{"compound": "HCO(ads) → CO(ads) + H(ads) on the Ir(100) surface", "method": "r2SCAN+rVV10//rev-vdW-DF2", "remark": "the same calculation in rev-vdW-DF2 missed its lab check; the saddle is mainly another motion than the bond's breaking", "E_TS − E_IS, with the adsorbed reactant as initial state [eV]": 0.84}
{"compound": "monoclinic InGaZnO4", "space_group": "P2/m", "system": "W-O pair (W_{In}–O_{i}), ordered cation arrangement, at the In site with 6 O nearest neighbours, mean distance 2.19 Å, net magnetization 1 μB in charge state +2 and 0 μB in charge state +1, metastable structure in charge state +2", "method": "DD-r2SCAN", "remark": "one charge is never the lowest (negative U); the carrier changes its orbital on the way; such barriers missed their lab check, and real ones can be far lower", "classical electron capture barrier at charge +2 from the configuration coordinate diagram [eV]": 0.21, "non-radiative electron-capture barrier by Marcus theory, starting from charge state +2 [eV]": 0.28, "nonradiative hole capture barrier in the Marcus approximation, charge state +1 before capture [eV]": 0.04}
{"compound": "amorphous In-Ga mixed oxide with a molar In-to-Ga ratio of 1:2", "system": "O atom (of a hydroxyl; neighbours Ga at 1.90 Å (which has 4 O), Ga at 2.15 Å (6 O), In at 2.59 Å (5 O); H at 0.986 Å; 0.99 Å from the defect) at interstitial H (charge +1; as a hydroxyl; nearest metals Ga at 2.3 Å, Ga at 2.7 Å, In at 2.7 Å, Ga at 2.8 Å and Ga at 2.9 Å), broadened by 1 eV, energy scale aligned to the experimental peak of ZnO", "method": "r2SCAN with a full core hole", "remark": "such values missed their lab check; a learned potential made the glass; includes a lasting rearrangement of the glass", "O K-edge absorption onset at a cross section of 0.25 Mb [eV]": 533.58, "center of gravity of the O K-edge absorption from 528 to 548 eV [eV]": 539.66, "1st peak energy in O K-XANES (of 2 peaks) [eV]": 535.1, "O K-edge absorption peak energy (2nd of 2 peaks) [eV]": 540.2}
{"compound": "fluorinated monoclinic HfO2(001) surface with 7.6 bridging F atoms per nm²", "system": "surface Hf atom (bonded to 4 O and 2 F, and to Cl of the adsorbate; 1.0 Å below the adsorbate-free surface's top heavy atom) beside intact adsorbed TiCl4, adsorbate coverage of 0.95 per nm²", "method": "r2SCAN+rVV10", "remark": "one of several forms of this termination; the surface is metastable, as it has a lower form", "shortest Hf–O bond length [Å]": 1.93, "largest bond length d(Hf–O) [Å]": 2.27, "shortest Hf–F bond length [Å]": 2.09, "largest bond length d(Hf–F) [Å]": 2.16, "r(Hf_surf–Cl_ads) [Å]": 2.69}
{"compound": "ferroelectric o-phase (Pca21) Hf0.5Zr0.5O2 (001) layer between two grounded Ti-terminated TiN (111) contacts", "system": "8 cation planes thick, ordered alloy, rock-salt TiN strained to fit the film, abrupt single-domain model, polarization counted from cubic fluorite, polarized from bottom to top, with one added O atom between cation planes 5 and 6 from the bottom, one per 79 Å², neutral cell", "method": "spin-polarized r2SCAN+rVV10 on geometries relaxed without spin", "remark": "not checked against measurements; the added atom left the layer that it was put in; the film became distorted at an interface", "uncorrected formation energy of the extra O referenced to O2 at 0 K [eV]": -4.93}
{"compound": "amorphous SiO2 surface with 4.1 OH groups per nm²", "system": "band of the Hf-N stretch of N bonded to two C and Hf (mixed with the N-C stretch of CH3 bonded to N; the lower in wavenumber of 2 such; one mode per cell) at the reacting site before the step O-H* + (O)2Hf(NEtMe)2* → (O)3Hf(NEtMe)* + HNEtMe (earlier: Hf(NEtMe)4 binds at O-H and loses NEtMe as HNEtMe, then the grafted group loses NEtMe as HNEtMe to another O-H), in-plane cell area of 1.5 nm²", "method": "GGA-PBEsol", "remark": "such values missed their lab check in r2SCAN+rVV10; one small patch, and a learned potential made the glass", "vibrational frequency in the harmonic approximation [cm^-1]": 528}
{"compound": "gas-phase dissociative electron attachment e⁻ + Mg(NH2)(NHtBu) → Mg(NHtBu) + NH2⁻", "method": "B2GP-PLYP-D3(BJ)//ωB97X-D3(BJ)", "remark": "not checked against measurements", "reaction threshold energy from thermochemistry at 0 K [eV]": 2.91}
{"compound": "cubic BAs", "space_group": "F-43m", "system": "stretched along [111] with all other stress components relaxed to a constant 8 GPa hydrostatic pressure, stress and strain in excess of their hydrostatic values", "method": "r²SCAN", "remark": "on a k-mesh that may miss the band edges", "calculated E_g at 0% strain in tension [eV]": 1.31, "calculated E_g at 1% strain in tension [eV]": 1.28, "calculated E_g at 2.5% strain in tension [eV]": 1.22, "calculated E_g at 5% strain in tension [eV]": 1.08, "calculated E_g at 7.5% strain in tension [eV]": 0.93, "calculated E_g at 10% strain in tension [eV]": 0.81}